| Formula | Space group | Case | Functional | Remark | Result |
|---|---|---|---|---|---|
| orthorhombic Ir5Ti(1 0 0) surface | Cmmm | 7.6 Å film | r²SCAN | - | vacuum work function 5.02 eV |
| trigonal CrSeBr (chromium selenide bromide) | P3m1 | atomically thin sheet, 3 layers | r2SCAN+rVV10 | doubtful | valence band maximum below the vacuum level 4.64 eV |
| hexagonal Co3Ni2Pd | P-6m2 | - | PBEsol | - | minimum optical phonon frequency ω_min at the Γ point (imaginary modes negative) 72.44 cm⁻¹ |
| Sn3Ge11 | R3m | neutral Ge vacancy (site 7 of 11), 42-atom cell, Ge-rich | rev-vdW-DF2 | doubtful: it includes the strain energy of another functional's geometry | ΔEf 0.27 eV |
| orthorhombic BaGa2Si2 | Cmcm | - | BEEF-vdW | - | near-Fermi-level density of states (DOS, window half-width ≈ 0.2 eV) 0.152 states/eV per atom |
| monoclinic B4InSb5 | Cm | neutral B vacancy (V_{B}) (site 1 of 2), 30-atom cell | LDA | - | near-Fermi-level density of states (DOS, window half-width ≈ 0.4 eV) 0.163 states/eV per atom |
| trigonal AgF6KZr | P312 | neutral Ag self-interstitial (Ag_{i}), 27-atom cell | r²SCAN | - | net magnetic moment of the simulation cell (spin only) 1 μB; largest local magnetic moment (spin contribution) 0.109 μB |
| monoclinic Be2HgTe6Zn3 | Cm | neutral Zn vacancy (V_{Zn}) (site 3 of 3), 36-atom cell | r²SCAN | - | calculated largest energy gap near the Fermi level 1.442 eV; calculated energy of the lowest unoccupied state relative to the highest occupied state 0.000 eV |
| BeZn3SeTe3 | Cm | (010) surface, 6.2 Å film | PBEsol | - | valence band maximum below the vacuum level 5.51 eV |
| orthorhombic RuTi3(0 1 0) surface | Immm | 4.4 Å film | r2SCAN+rVV10 | - | vacuum work function 4.31 eV |
| monoclinic Nb4S2Se2Ta | C2/m | - | GFN1-xTB (tight binding) | - | near-Fermi-level density of states (DOS, window half-width ≈ 0.4 eV) 1.362 states/eV per atom |
| triclinic CrIn2MnO6 | P1 | neutral O vacancy (V_{O}) (site 2 of 6), 30-atom cell, from the pure elements | r²SCAN | - | ΔEf 4.40 eV |